Calculated properties

- HfCu8In3 (space group Cm): r2SCAN electronic density of states near the Fermi level (within about 0.4 eV) 0.260 states/eV per atom
- CaNi2 (space group P63/mmc), (10-10) surface, 4.3 Å film: HSE03 electronic density of states near the Fermi level (within about 0.2 eV) 0.318 states/eV per atom, spin polarization P close to the Fermi level -9.10 %, maximum site-projected spin moment 0.914 Bohr magnetons
- BaMg2Bi2 (space group I4/mmm), neutral Mg vacancy, 45-atom cell: PBEsol calculated E_gap (HOMO-LUMO) 0.000 eV
- Al3Ga3S6TeSe2 (space group #8): PET-OMat-S (machine-learned potential) E_f -0.75 eV/atom
- In4PSb3 (space group R3m), (11-20) surface, 6.7 Å film: PET-OMAD-S (machine-learned potential) specific surface energy 0.44 J m-2
- FeCo4Ni (space group P3m1): PBEsol net magnetization 1.55 μ_B/atom
- MnNiSTe (space group R3m), sheet, 3 layers: r2SCAN+rVV10 (remark: doubtful) net magnetization 0.89 μ_B/atom
- Y4Co4Ga (space group C2/m), (010) surface, 4.0 Å film: HISS (remark: doubtful) electronic density of states near the Fermi level (within about 0.2 eV) 0.670 states/eV per atom
- Hf2GeSiO8 (space group #35), vanadium-on-silicon substitution, 1 out of 4: r2SCAN net magnetic moment of the simulation cell (spin only) 1 Bohr magnetons, maximum site-projected spin moment 0.849 Bohr magnetons
- orthorhombic platinum silicide(110) (space group #62), 4.5 Å thick film: HSE06 calculated energy band gap 0.00 eV; vs expt.: bulk PtSi (B31, Pnma): band gap 0 eV (a metal, no gap)
- In5GaP3As3 (space group #8), neutral arsenic vacancy defect (v_{As}) (site 2 of 3), simulation box of 36 atoms: HSE06 calculated widest gap in the density of states around EF 1.041 eV, calculated E_gap (HOMO-LUMO) 0.000 eV
- Nb6Mo5Mn (space group #71): PBEsol K0 231 GPa
- In2PSb (space group #1), bismuth-on-antimony substitution (Bi_{Sb}) (site 2 of 2), 1 out of 9: optB88-vdW (remark: doubtful: it includes the strain energy of another functional's geometry) substitution energy 0.30 eV
- InSbS3 (space group #12): r2SCAN+D3(BJ) mean atomic volume 24.3 Å^3/atom
- InCdTiCl6 (space group #149), neutral chlorine vacancy defect (v_{Cl}), simulation box of 27 atoms: r2SCAN net magnetic moment of the simulation cell (spin only) 4 Bohr magnetons, maximum site-projected spin moment 1.153 Bohr magnetons
- Ra2Sn(111) (space group #225), 19.6 Å thick film: PBEsol electronic density of states near the Fermi level (within about 0.2 eV) 0.446 states/eV per atom
- MgCd2Se2Te (space group P3m1), (11-20) surface, 4.4 Å film: HSEsol calculated energy band gap 3.11 eV
- SrCa2O3 (space group P-3m1), Y substituting for Ca, 1 in 8: r2SCAN lattice parameter a 3.471 Å, unit-cell edge length c 8.570 Å, average distance from the dopant site to its 6 nearest neighbors 2.344 Å, atomic volume change ΔΩ/Ω0 -0.549 %
- NpO2F2 (space group R-3m), sheet, 3 layers: HISS net magnetization 0.20 μ_B/atom
- Zr8Cr3Pt (space group #21): PBEsol+DMFT largest local d moment surviving at long times in the paramagnet 1.321 Bohr magnetons, largest instantaneous d-shell magnetic moment 2.425 Bohr magnetons, effective mass enhancement 1.340
- Ru8SiGe7 (space group #146): HSE06 E_f -0.50 eV/atom
- hexagonal tungsten carbide (space group #187): vdW-DF2 electronic density of states near the Fermi level (within about 0.4 eV) 0.161 states/eV per atom
- Ba2HgSb2(100) (space group #36), 7.3 Å thick film: HSEsol ionisation energy 4.01 eV
- TiV2Ir (space group #216), neutral titanium-on-vanadium antisite defect (Ti_{V}) (next to 4 Ir and 4 V), vs. pure elements, 32 atoms/cell: r2SCAN E_form -0.13 eV
- Cs4H3Br (space group #47), neutral bromine vacancy defect (v_{Br}), simulation box of 32 atoms: r2SCAN mean outward relaxation of the nearest neighbours around the defect -0.061 Å, maximum change in position of a host atom 0.100 Å
- Ta6VFe (space group #139), neutral tantalum-on-iron antisite defect (Ta_{Fe}), simulation box of 32 atoms: r2SCAN electronic density of states near the Fermi level (within about 0.4 eV) 1.069 states/eV per atom
- Cs2PdS2(010) (space group #71), 18.4 Å thick film: HSE12s electron affinity 2.64 eV
- CsCuSe (space group #63): r2SCAN E_f -0.86 eV/atom
- Y8As3PS3 (space group R-3m): PBEsol electronic density of states near the Fermi level (within about 0.4 eV) 0.366 states/eV per atom
- Cd4S3Te (space group #6), indium-on-cadmium substitution (In_{Cd}) (site 2 of 4), 1 out of 16: HSE06 calculated widest gap in the density of states around EF 0.918 eV, calculated E_gap (HOMO-LUMO) 0.000 eV
- K2AgAuC4 (space group #47): DD-RSH-CAM calculated energy band gap 4.55 eV
- ScCoNiGe2 (space group #119), neutral carbon interstitial defect (C_{i}), vs. pure elements, 25 atoms/cell: HSE06 (remark: doubtful: it includes the strain energy of another functional's geometry) E_form 2.27 eV